Computed values

compound  symmetry  method  result
tetragonal Al1 W4  I4/m  DFT-r2SCAN  bulk modulus B 268 GPa
orthorhombic Al1 Mn1 Na1 O4  Pmmn  DFT-HSE06  theoretical band gap 4.35 eV